When Pb2HfTiO6 in Imm2 is calculated with hybrid DFT (HSE06), the lowest zone-centre optic mode frequency (negative when imaginary) is 39.56 cm-1.

We ran DFT (PBEsol) on KLa2F7 in Cmmm and found that its electron effective mass is 0.69 m0.

We ran r²SCAN+SOC on Be2 Cd1 Te5 Zn2 in R3m, no. 160 and found that its electron effective mass is 0.15 m0.

We ran hybrid DFT (HSE06) on Al1 In2 P1 Sb2 in Cm, no. 8 and found that its length of lattice vector a is 14.44 angstrom, its b-axis length is 4.387 angstrom, its c-axis length is 6.192 angstrom, its density is 4.959 g/cm³, its mean nearest-neighbour distance is 2.541 angstrom and its ∠(a, c) of the conventional cell is 115.0 deg.

We ran MACE-MPA-0 (machine-learned potential) on Au2 Ca5 O8 in I4/mmm, no. 139 (remark: without LO-TO splitting) and found that its highest optical phonon frequency at Γ is 595 cm-1.

When HfZrMo2N4 in P2/m is calculated with PET-MAD-S 1.6 (machine-learned potential), the lowest zone-centre optic mode frequency (negative when imaginary) is 19.69 cm-1.

We ran hybrid DFT (HSE06) on Cu4 Mg1 Ti1 in Cmmm, no. 65 (constrained to the MgTiAu4 lattice) and found that its near-Fermi-level density of states (DOS, window half-width ≈ 0.2 eV) is 0.408 states/eV per atom.

We ran MS-B86bl on Be3Cd5S8 in R3m and found that its hole eff. mass (directional harmonic avg.) is 0.518 m0.

We ran DFT (r2SCAN) on Mo1 Ru2 Zn1 in Fm-3m, no. 225 (at 10 GPa) and found that its near-Fermi-level density of states (DOS, window half-width ≈ 0.2 eV) is 0.199 states/eV per atom and its average Fermi velocity is 5.136 10⁵ m/s.

When TlSnI3 in R-3 is calculated with rVV10 (remark: without LO-TO splitting), the highest optical phonon frequency at Γ is 109 cm-1.

When Ru1 Ta5 in Cmmm, no. 65 (uniaxially strained by +1.5% along [100]) is calculated with HISS, the theoretical band gap E_g is 0.00 eV.

When Ge2 Hf1 O8 Si1 in Cmmm, no. 65 is calculated with DFT (PBEsol), the heat of formation is -2.42 eV/atom.

Measurements on Ba3SiSe5 (orthorhombic, Pnma) find a band gap of 2.58 eV. When Ba3SiSe5 in I4/mcm is calculated with hybrid DFT (HSE06), the theoretical band gap E_g is 2.50 eV.

In the lab, BeO (P63mc) shows a = 2.7, c = 4.39 Å (hexagonal) and a density of 3.02 g/cm³ (bromellite). We ran DFT (r2SCAN) on alpha-beryllium oxide and found that its length of lattice vector a is 2.690 angstrom, its c-axis length is 4.370 angstrom, its density is 3.032 g/cm³, its mean nearest-neighbour distance is 1.643 angstrom, its d_min(Be–first shell) is 1.643 angstrom and its maximum distance from Be to its first-shell neighbors is 1.650 angstrom.

When MnFe in P4/mmm is calculated with DFT-LDA, the bulk modulus K is 341 GPa.

When Co1 Ir1 W2 in P4/mmm, no. 123 (constrained to the W2IrRh lattice) is calculated with DFT (r2SCAN), the ab-plane electron-phonon resistivity at 300 K is 12.39 uOhm cm, the phonon-limited electrical resistivity ρ_c at 300 K is 19.03 uOhm cm, the electron-phonon coupling constant λ is 0.411 and the electronic mean free path ℓ at 300 K is 7.311 nm.

When potassium fluoroselenite in P2_1/m, no. 11 (uniaxially strained by +1.6% along [100]) is calculated with DFT (PBEsol), the average volume per atom is 18.4 Å^3/atom.

We ran DFT (r2SCAN) on Al1 Au4 Cu1 in Cmmm, no. 65 and found that its electron-phonon coupling constant λ is 0.466 and its electronic mean free path ℓ at 300 K is 10.94 nm.

We ran r²SCAN+rVV10 on TiMo3S2Se6 in P3m1 (-3% biaxial strain in the (0001) plane) and found that its near-Fermi-level density of states (DOS, window half-width ≈ 0.4 eV) is 0.154 states/eV per atom.

When Ge1 Ti1 Zr1 in P4/nmm, no. 129 is calculated with PET-OMat-S (machine-learned potential), the lowest zone-centre optic mode frequency (negative when imaginary) is 116.0 cm-1.

When Al1 Zr1 in P4/nmm, no. 129 is calculated with vdW-DF-cx, the near-Fermi-level density of states (DOS, window half-width ≈ 0.2 eV) is 0.873 states/eV per atom and the average Fermi velocity is 3.654 10⁵ m/s.

When InGa4N5 in Imm2 is calculated with DFT (r2SCAN), the electron effective mass is 0.14 m0.

When Ba2 Cd1 O6 Se1 in Fm-3m, no. 225 is calculated with TM, the average volume per atom is 13.7 Å^3/atom.

We ran DFT (r2SCAN) on Ge1 N4 Y2 Zn1 in I-4, no. 82 (constrained to the Sc2ZnGeN4 lattice) and found that its lowest zone-centre optic mode frequency (negative when imaginary) is 106.5 cm-1.

We ran DFT (PBEsol) on O8 Pb2 Si1 Sn1 in P2/m, no. 10 (remark: without LO-TO splitting) and found that its highest optical phonon frequency at Γ is 805 cm-1.

We ran DFT (r2SCAN) on Hg1 Li2 Se1 Sn1 Te3 in Cm, no. 8 and found that its lowest zone-centre optic mode frequency (negative when imaginary) is 31.12 cm-1.

When Pb2 Rb2 Se4 Sr1 in C2/m, no. 12 is calculated with PET-MAD-S 1.6 (machine-learned potential), the G_Hill is 8.84 GPa, the E_Hill is 22.83 GPa, the highest Γ-point phonon frequency of the simulation cell is 179.3 cm-1, the VRH Poisson's ratio is 0.291, the polycrystalline longitudinal sound velocity is 2.403 km/s and the shear sound speed (polycrystalline) is 1.304 km/s.

When Cd2 Mg1 S3 in P3m1, no. 156 (under biaxial strain of -2% in the (0001) plane) is calculated with DFT (r2SCAN), the length of lattice vector a is 4.036 angstrom, the c-axis length is 20.39 angstrom, the density is 3.987 g/cm³, the mean nearest-neighbour distance is 2.487 angstrom, the d_min(S–first shell) is 2.445 angstrom and the maximum distance from S to its first-shell neighbors is 2.538 angstrom.

We ran hybrid DFT (HSE06) on Ca1 La1 Sb1 Te1 in R3m, no. 160 and found that its theoretical smallest valence-to-conduction band gap at the same k-point is 1.568 eV.

When Al6AsPS4 in C2/m is calculated with DFT (PBEsol), the θ_D from the mean sound velocity is 446.5 K.

When Bi1 Sb1 Te3 in P2/m, no. 10 (at 0.5 GPa) is calculated with rVV10, the lowest zone-centre optic mode frequency (negative when imaginary) is 35.07 cm-1.

We ran vdW-DF-C09 on B2 Ga1 In1 P4 in Amm2, no. 38 (remark: doubtful: it includes the strain energy of another functional's geometry) and found that its heat of formation is -0.05 eV/atom.